Computed values

| Compound | Symmetry | Functional | Result |
|---|---|---|---|
| K2V3MoF12 | R-3m | r²SCAN+U | net magnetization 0.61 μB per atom |
| Ba$_{3}$Sc$_{2}$TeO$_{9}$ | P6$_{3}$mc | r2SCAN | average Ba Bader charge 1.60 e; average Sc Bader charge 2.05 e; average Te Bader charge 3.37 e; average O Bader charge -1.37 e |
| Y$_{4}$Ga$_{3}$Si | Pmm2 | r2SCAN | g(E$_{F}$) 0.49 per eV per atom |
| Rb$_{2}$U$_{3}$ZrO$_{12}$ | R$\bar{3}$m | r2SCAN | EFG V$_{zz}$ (Rb) 0.143 ×10²¹ V/m²; electric field gradient asymmetry η at the rubidium nucleus 0.00; abs(C$_{Q}$) for Rb 0.463 MHz; highest pure quadrupole resonance frequency of rubidium 0.231 MHz; EFG V$_{zz}$ (U) 14.1 ×10²¹ V/m²; electric field gradient asymmetry η at the uranium nucleus 0.74 |